Calculated properties

orthorhombic WGe5C6 (C222) / GFN1-xTB (tight binding) / N(E) within ~0.4 eV of EF: 0.365 states/eV per atom / G_VRH: 83.04 GPa / modulus of elasticity (Hill average): 211.2 GPa / Voigt-Reuss-Hill Poisson ratio ν_VRH: 0.272 / polycrystalline longitudinal elastic wave velocity vl: 6.317 km/s / polycrystalline transverse sound velocity: 3.536 km/s
monoclinic B3AlN3As (Pm) / DFT (LDA) / N(E) within ~0.4 eV of EF: 0.147 states/eV per atom
monoclinic LuWO4 (P2/c), +0.8% biaxial strain in the (010) plane / BEEF-vdW / N(E) within ~0.4 eV of EF: 0.488 states/eV per atom / strain-induced change in total energy: 1.074 meV atom⁻¹ / mean in-plane stress (negative in compression): 2.018 GPa
cubic GeP2 (Pa-3) / rev-vdW-DF2 / N(E) within ~0.4 eV of EF: 0.295 states/eV per atom
monoclinic V2CAs2 (C2/m) / DFT (LDA) / N(E) within ~0.4 eV of EF: 0.610 states/eV per atom
monoclinic InGaSb2Se2Te4 (Pm) / rVV10 / N(E) within ~0.4 eV of EF: 0.293 states/eV per atom
fluorite-type NiSi2 / DFT-HSE06 / N(E) within ~0.4 eV of EF: 0.239 states/eV per atom
rhombohedral ordered GeS1.75Te0.25 (R3m) / DFT-PBEsol / N(E) within ~0.4 eV of EF: 0.294 states/eV per atom / G_VRH: 14.02 GPa / modulus of elasticity (Hill average): 38.43 GPa / C11: 69.71 GPa / C12: 33.24 GPa / C13: 35.87 GPa
monoclinic Zr6ScGa2O3 (C2/m) / HISS / N(E) within ~0.4 eV of EF: 0.393 states/eV per atom
tetragonal HfSn2 (I4/mcm) / DFT-PBEsol / N(E) within ~0.4 eV of EF: 0.630 states/eV per atom
monoclinic SrCaAu2Zn2 (C2/m) / DFT-PBEsol / N(E) within ~0.4 eV of EF: 0.550 states/eV per atom / ω_max(Γ) of the simulation cell: 197.4 cm-1
cubic GeAs2 (Pa-3) / MGGAC / N(E) within ~0.4 eV of EF: 0.265 states/eV per atom
rhombohedral Pb3Si4Ge7 (R3m) / DFT-PBEsol / N(E) within ~0.4 eV of EF: 0.197 states/eV per atom / G_VRH: 29.06 GPa / modulus of elasticity (Hill average): 74.41 GPa / C11: 97.66 GPa / C12: 37.34 GPa / C13: 32.17 GPa
MnV2 (I41/amd) / OFR2 (remark: doubtful) / N(E) within ~0.4 eV of EF: 1.111 states/eV per atom / spin polarization ratio near the Fermi energy: -5.97 % / largest on-site spin moment: 2.838 μ_B
tetragonal Sc4TiNbIn6 (I4/mmm) / DFT-HSE06 / N(E) within ~0.4 eV of EF: 0.377 states/eV per atom / spin polarization ratio near the Fermi energy: 35.09 % / largest on-site spin moment: 1.062 μ_B
tetragonal FeSnSi (I4/mmm) / AM05 / N(E) within ~0.4 eV of EF: 0.630 states/eV per atom / spin polarization ratio near the Fermi energy: 17.82 % / largest on-site spin moment: 0.342 μ_B
monoclinic Ba3Pd3Zn3CdSi2 (Cm) / vdW-DF-cx / N(E) within ~0.4 eV of EF: 0.568 states/eV per atom
Lu6Pb3O2 (I4/mmm), on the lattice of La6Pb3O2 / DFT-r2SCAN (remark: doubtful: a control may not isolate what it is meant to, or may not be quite as described) / N(E) within ~0.4 eV of EF: 0.522 states/eV per atom
Ta4Cu3AgAl4 (P2/m) / DFT-PBEsol / N(E) within ~0.4 eV of EF: 0.579 states/eV per atom / G_VRH: 107.9 GPa / modulus of elasticity (Hill average): 269.8 GPa / ω_max(Γ) of the simulation cell: 503.0 cm-1 / excess enthalpy over a mechanical mixture of Imma TaCuAl and Imma TaAgAl: 5.145 meV atom⁻¹ / Voigt-Reuss-Hill Poisson ratio ν_VRH: 0.250
monoclinic Ca3La2 (C2/m) / DFT-HSE06 / N(E) within ~0.4 eV of EF: 1.017 states/eV per atom
tetragonal ScTi2InN (P4/mmm) / optPBE-vdW / N(E) within ~0.4 eV of EF: 0.880 states/eV per atom
orthorhombic YCu3AgZn2 (Fmm2) / r²SCAN+rVV10 / N(E) within ~0.4 eV of EF: 0.406 states/eV per atom / excess enthalpy over a mechanical mixture of I4/mmm YCu4Zn2 and I4/mmm YAg4Zn2: 23.04 meV atom⁻¹
monoclinic LaRh (P21/m) / DFT-PBEsol / N(E) within ~0.4 eV of EF: 0.511 states/eV per atom
In3GaN2SbAs (Cm) / DFT-PBEsol / N(E) within ~0.4 eV of EF: 0.134 states/eV per atom / excess enthalpy over a mechanical mixture of Cm In3GaN2As2 and Cm In3GaN2Sb2: -3.581 meV atom⁻¹
orthorhombic TaGa3 (Fmmm) / DFT-r2SCAN / N(E) within ~0.4 eV of EF: 0.198 states/eV per atom / ω_max(Γ) of the simulation cell: 244.2 cm-1
Ti2MoRuN2 (Imm2) / optPBE-vdW / N(E) within ~0.4 eV of EF: 0.660 states/eV per atom
WNbZrSnS8 (P-1) / DFT-HSE06 / N(E) within ~0.4 eV of EF: 0.254 states/eV per atom / G_VRH: 29.41 GPa / modulus of elasticity (Hill average): 70.21 GPa / Voigt-Reuss-Hill Poisson ratio ν_VRH: 0.194 / polycrystalline longitudinal elastic wave velocity vl: 4.104 km/s / polycrystalline transverse sound velocity: 2.529 km/s
Au4Ge4BiSb3 (P3m1) / DFT-r2SCAN / N(E) within ~0.4 eV of EF: 0.446 states/eV per atom / ω_max(Γ) of the simulation cell: 150.1 cm-1 / excess enthalpy over a mechanical mixture of P3m1 AuGeBi and P3m1 AuGeSb: 3.827 meV atom⁻¹
orthorhombic Fe3CoNi2Zn2N2 (Fmmm) / DFT-PBEsol / N(E) within ~0.4 eV of EF: 0.898 states/eV per atom / spin polarization ratio near the Fermi energy: -26.75 % / G_VRH: 88.61 GPa / modulus of elasticity (Hill average): 229.4 GPa / ω_max(Γ) of the simulation cell: 727.2 cm-1 / largest on-site spin moment: 1.684 μ_B
tetragonal MnZnO2 (P-4m2) / r²SCAN+rVV10 / N(E) within ~0.4 eV of EF: 0.130 states/eV per atom / spin polarization ratio near the Fermi energy: 97.29 % / largest on-site spin moment: 4.175 μ_B / excess enthalpy over a mechanical mixture of F-43m ZnO and F-43m MnO: -14.61 meV atom⁻¹
monoclinic Nb3TeSe8 (C2/m) / DFT (LDA) / N(E) within ~0.4 eV of EF: 0.555 states/eV per atom
triclinic NbTiS4 (P-1) / vdW-DF / N(E) within ~0.4 eV of EF: 0.542 states/eV per atom